Calculated properties

tetragonal La1 O4 Ta1 [No. 115]
functional: DFT-PBE
remark: doubtful: it includes the strain energy of another functional's geometry
formation energy: -2.84 eV per atom

galena (PbS) [Fm-3m], started as rocksalt
functional: DFT (LDA)
formation energy: -0.62 eV per atom
observed: formation enthalpy -0.513 eV/atom (298 K)

HfSn2STe4Se, sheet
functional: revPBE
remark: doubtful: it includes the strain energy of another functional's geometry
formation energy: -0.43 eV per atom

tetragonal Co1 Ge1 Ru1 Si1 [No. 99]
functional: SevenNet-0 (machine-learned potential)
formation energy: -0.33 eV per atom

orthorhombic O8 Si1 Ti1 Zr2 [No. 35]
functional: DFT-PBE
formation energy: -3.03 eV per atom

trigonal As1 Ga3 In1 N3 [No. 156]
functional: DFT-PBE
formation energy: -0.07 eV per atom

cubic F12 K4 Mg1 Mn3 [No. 229]
functional: PBE+U
formation energy: -3.17 eV per atom

cubic Ga1 Si1 [No. 221]
functional: LDA+SOC
remark: doubtful: it includes the strain energy of another functional's geometry
formation energy: 0.35 eV per atom

tetragonal Ca2 O6 Sn1 Ti1 [No. 87]
functional: DFT-PBE
formation energy: -2.58 eV per atom

tetragonal Ca2 Na1 O10 Ta3 [No. 123]
functional: DFT-r2SCAN
formation energy: -3.07 eV per atom

cubic O4 Pb1 Si1 [No. 216]
functional: SevenNet-0 (machine-learned potential)
formation energy: -1.59 eV per atom

orthorhombic Ag2 Ni1 Sn1 [No. 59]
functional: SevenNet-0 (machine-learned potential)
formation energy: 0.03 eV per atom